Simulation summary

At the rev-vdW-DF2 level, the neutral selenium vacancy (site 2 of 3) in ordered HfS0.5Se1.5 in P3m1, No. 156 (24-atom supercell) (remark: doubtful: the moment doesn't fit the electron count, so bands are partly filled on this k-mesh) shows a cell spin magnetic moment of 1.5 μB and a highest spin magnetic moment among all atomic sites of 0.221 μB. At the r2SCAN+D3(BJ)-ATM level, Ir substituting for Si in SrSiO3 in Pm-3m (1 in 8) shows a cell spin magnetic moment of 1 μB. According to r²SCAN, the neutral magnesium vacancy (next to 12 Co and 4 Mg) in Co8Mg3Nb in P3m1, No. 156 (36-atom supercell) (remark: doubtful) has a cell spin magnetic moment of 36.92 μB. At the r2SCAN+rVV10 level, a molybdenum substitutional on zinc in stannite-type Cu2S4SnZn (substituted fraction x = 1/5) (remark: doubtful: the moment doesn't fit the electron count, so bands are partly filled on this k-mesh) shows a cell spin magnetic moment of 1.111 μB and a highest spin magnetic moment among all atomic sites of 0.735 μB. At the PBEsol level, Hg substituting for Ga in D03 Fe3Ga in Fm-3m (25% Hg) shows a cell spin magnetic moment of 24.8 μB and a highest spin magnetic moment among all atomic sites of 2.495 μB. At the r2SCAN+rVV10 level, a tin substitutional on arsenic in AsS3Sc in Pnma, No. 62 (substituted fraction x = 1/8) shows a cell spin magnetic moment of 1 μB and a highest spin magnetic moment among all atomic sites of 0.194 μB. According to r²SCAN, a cobalt substitutional on bismuth in zircon-type BiO4V (25% Co doping) has a cell spin magnetic moment of 4 μB and a highest spin magnetic moment among all atomic sites of 2.879 μB. According to rMS-RPBEl, a vanadium substitutional on sulfur in BaMgO8S2 in R-3, No. 148 (16.7% V doping) has a cell spin magnetic moment of 1 μB and a highest spin magnetic moment among all atomic sites of 0.609 μB. At the rMS-RPBEl level, the neutral barium vacancy in BBaNaO3 in C2/m, No. 12 (48-atom supercell) shows a cell spin magnetic moment of 2 μB and a highest spin magnetic moment among all atomic sites of 0.174 μB. At the PBEsol level, a rhodium substitutional on magnesium in zinc blende MgSe in F-43m, No. 216 (6.25% Rh doping) shows a cell spin magnetic moment of 3 μB and a highest spin magnetic moment among all atomic sites of 1.585 μB. At the PBEsol level, the neutral iodine vacancy in BrIKRb in P4/mmm, No. 123 (32-atom supercell) shows a cell spin magnetic moment of 1.001 μB and a highest spin magnetic moment among all atomic sites of 0.009 μB. At the r2SCAN+rVV10 level, a neutral As-on-S antisite in LaAsS in Pnma (48-atom cell) shows a cell spin magnetic moment of 1 μB and a highest spin magnetic moment among all atomic sites of 0.435 μB. At the HISS level, a vanadium substitutional on niobium (site 1 of 2) in MoNb2Se8W in P3m1, No. 156 (substituted fraction x = 1/8) shows a cell spin magnetic moment of 5.967 μB and a highest spin magnetic moment among all atomic sites of 1.956 μB. At the vdW-DF2 level, Se substituting for Cl in Rb2GeCl4Br2 in I4/mmm (1 in 16) shows a cell spin magnetic moment of 1.001 μB and a highest spin magnetic moment among all atomic sites of 0.442 μB. According to vdW-DF-cx, a fluorine substitutional on oxygen (6-fold site) in antiferrodistortive O3SrTi (substituted fraction x = 1/24) (remark: doubtful) has a cell spin magnetic moment of 0.333 μB and a highest spin magnetic moment among all atomic sites of 0.053 μB. At the mBEEF level, the neutral aluminum vacancy in Al2As7Ga6Sb in Pmm2, No. 25 (32-atom supercell) (remark: doubtful: the moment doesn't fit the electron count, so bands are partly filled on this k-mesh) shows a cell spin magnetic moment of 1.889 μB and a highest spin magnetic moment among all atomic sites of 0.188 μB. At the PBEsol level, a neutral Ti vacancy in YTiNO2 in I212121 (40-atom cell) shows a cell spin magnetic moment of 2 μB and a highest spin magnetic moment among all atomic sites of 0.293 μB. According to PBEsol, a lead substitutional on silver in AgCsO in I4/mmm, No. 139 (substituted fraction x = 1/12) has a cell spin magnetic moment of 1 μB and a highest spin magnetic moment among all atomic sites of 0.071 μB. At the LDA level, Ge substituting for Sb in La3Mn2Sb3O14 in R-3m (1 in 6) shows a cell spin magnetic moment of 19 μB and a highest spin magnetic moment among all atomic sites of 4.770 μB. At the PBEsol level, the neutral phosphorus vacancy (site 2 of 4) in Al4AsInP4 in Imm2, No. 44 (30-atom supercell) (remark: doubtful) shows a cell spin magnetic moment of 0.500 μB and a highest spin magnetic moment among all atomic sites of 0.032 μB. According to PBEsol, the neutral boron vacancy in BMg2N3Zn in P6_3/mmc, No. 194 (42-atom supercell) has a cell spin magnetic moment of 1 μB and a highest spin magnetic moment among all atomic sites of 0.242 μB. According to HSE12, the neutral calcium vacancy (16-fold site) in Ca3Ni7Pt2 in R-3m, No. 166 (36-atom supercell) (remark: doubtful) has a cell spin magnetic moment of 15.81 μB. At the r²SCAN level, a neutral Ru-on-Ba antisite (9-fold site) in Ba3LaRu2O9 in P63/mmc (30-atom cell) shows a cell spin magnetic moment of 8 μB and a highest spin magnetic moment among all atomic sites of 1.567 μB. At the r2SCAN+D3(BJ)-ATM level, a germanium substitutional on gallium (site 1 of 2) in ordered Ga0.25Al0.75As in Cm, No. 8 (substituted fraction x = 1/4) (remark: doubtful: the moment doesn't fit the electron count, so bands are partly filled on this k-mesh) shows a cell spin magnetic moment of 0.776 μB and a highest spin magnetic moment among all atomic sites of 0.116 μB. According to r²SCAN, a neutral H interstitial in BaRhO6I in P312 (27-atom cell) has a cell spin magnetic moment of 1 μB and a highest spin magnetic moment among all atomic sites of 0.143 μB. According to LAK, the neutral arsenic vacancy (next to 4 Al) in Al3As2InP2 in Amm2, No. 38 (32-atom supercell) has a cell spin magnetic moment of 1 μB and a highest spin magnetic moment among all atomic sites of 0.087 μB. According to PBEsol, Re substituting for Nb in InNbO4 in P2/c (1 in 4) has a cell spin magnetic moment of 2 μB and a highest spin magnetic moment among all atomic sites of 0.900 μB. At the r2SCAN+D3(BJ)-ATM level, a silicon substitutional on phosphorus in LaPS in Pnma, No. 62 (substituted fraction x = 1/8) (remark: doubtful: the moment doesn't fit the electron count, so bands are partly filled on this k-mesh) shows a cell spin magnetic moment of 0.875 μB and a highest spin magnetic moment among all atomic sites of 0.153 μB. At the r²SCAN level, the neutral iodine self-interstitial in Cl2IK in R-3m, No. 166 (28-atom supercell) shows a cell spin magnetic moment of 1 μB and a highest spin magnetic moment among all atomic sites of 0.491 μB. According to r²SCAN, the neutral aluminum vacancy in AlInN3Y in P2_1, No. 4 (36-atom supercell) has a cell spin magnetic moment of 3 μB and a highest spin magnetic moment among all atomic sites of 0.688 μB. At the mBEEF level, a neutral lithium interstitial in F6GaNiTl in P312, No. 149 (27-atom supercell) shows a cell spin magnetic moment of 5 μB and a highest spin magnetic moment among all atomic sites of 1.535 μB. At the HSE06 level, an arsenic substitutional on selenium (next to 4 Zn) in HgSeTe2Zn2 in P3m1, No. 156 (substituted fraction x = 1/6) (remark: doubtful) shows a cell spin magnetic moment of 0.000 μB and a highest spin magnetic moment among all atomic sites of 0.074 μB.